[DFT-r2SCAN] La2MoO6 in I41/acd: Mo–O nearest-neighbor distance = 1.78 Å, La–O nearest-neighbor distance = 2.37 Å
[DFT-r2SCAN] (10-11) Co3Ge2 surface in R-3m, CoGe termination above Ge: WF = 4.68 eV
[DFT-HSE06] SnSO4 in P-1, (001) surface, ending in O over Sn, from the bulk band edges: E_vac − E_CBM = 1.66 eV
[DFT-r2SCAN] corundum aluminium oxide, migration of the W interstitial, q = +2, unpaired electrons: 2 (remark: 1 of the search's elastic bands or relaxations gave no result, which could hide a lower path): Em along [0 0 1] = 3.85 eV, upper limit on E_mig for 3D diffusion = 4.00 eV